DFT results

Compound; Symmetry; Case; Functional; Result
Nb6TaMo; Cmcm, No. 63; -; GGA-PBEsol; "density of states within about 0.4 eV of the Fermi level 1.223 states/eV per atom; energy of mixing from Nb3Mo and Nb3Ta in the I4/mmm structure 1.711 meV/atom"
Ca2Cr3O8; C2/m, No. 12; V_O⁰ (site 2 of 3), 26-atom cell; HSE; "density of states within about 0.4 eV of the Fermi level 0.064 states/eV per atom; spin polarisation near the Fermi level 100 %; net spin moment of the cell 14 μB; largest spin moment on one atom 2.210 μB"